DFT results

r2SCAN+rVV10 run on (OH + H)/Si(100)-(2×1) (one pair per dimer, all OH on one side of the row), Cl atom (in Cl2HSi; bonded to Si; one of 2 alike) of reacted SiHCl3 (split into Cl2H2OSi (with OH from the slab, with no bond to the surface) and Cl (on Si)), surface coverage 0.85 nm⁻² (remark: other products may be lower) finished: Cl–Si bond length = 2.04 angstrom, Δz above the uppermost heavy atom of the adsorbate-free surface = 2.5 angstrom